Computed values

DFT-r2SCAN run on K2C2O4·H2O [C2/c] finished: bulk modulus = 27 GPa
DFT-r2SCAN run on alpha′-calcium borohydride [I-42d] finished: quadrupole coupling size (B) = 0.116 MHz, highest NQR line (B) = 0.066 MHz
DFT-r2SCAN run on Li2AgNp3S8 [R3m] finished: energy above hull = 65 meV/atom, cohesive energy = 4.55 eV/atom, density = 5.36 g/cm³, formation energy with spin-orbit coupling = -1.498 eV/atom
DFT-r2SCAN run on Fe2Ga3 [P-3m1] finished: colour CIELAB (L*) = 75, colour CIELAB (a*) = 3, colour CIELAB (b*) = -2, colour CIELAB (C*) = 4
DFT-r2SCAN run on V6MnSi [Pm-3] finished: wavelength (dip in reflectance) = 420 nm, reflectance (dip in reflectance) = 55 %
r2SCAN+SOC run on La3AlS6 [Cmc2_1] finished: valence spin splitting = 0.00 meV, conduction spin splitting = 0.00 meV
r2SCAN+U run on ScGa2MoO6 [C2/c] finished: distance to the next valence band of its spin = 0.36 eV
DFT-r2SCAN run on La2Tc2O9 [P-1] finished: nearest neighbours (Tc–O) = 1.75 Å, nearest neighbours (La–O) = 2.45 Å
DFT-r2SCAN run on Ca2YPt [P4mm] finished: electrons per atom (filled shells, Y 4d) = 2.2, band centre from the Fermi level (filled shells, Y 4d) = -2.12 eV, electrons per atom (filled shells, Pt 5d) = 9.2, band centre from the Fermi level (filled shells, Pt 5d) = -3.41 eV
r2SCAN+rVV10 run on Ba6P2NBr3 [C2/m] finished: electrons per atom (filled shells, Ba 5p) = 6.0, band centre from the valence band top (filled shells, Ba 5p) = -12.69 eV, electrons per atom (filled shells, P 3p) = 4.9, band centre from the valence band top (filled shells, P 3p) = -0.37 eV, electrons per atom (filled shells, N 2p) = 4.8, band centre from the valence band top (filled shells, N 2p) = -0.24 eV
DFT-r2SCAN run on ScTi5Ga6 [C2/m] finished: mean spins with what they induce (Sc) = 0.43 μB
r2SCAN+rVV10 shifted to the HSE06 gap run on LiGeBr3 [R3c] finished: refractive index at long wavelengths = 2.10, electronic permittivity = 4.40, refractive index at 589 nm = 2.20, birefringence at long wavelengths = 0.026, birefringence at 589 nm = 0.033, Abbe number = 15